Simulation summary

Task: estimate the PBEsol result for AgNiPt8 (space group P2/m).
Answer: K0 259 GPa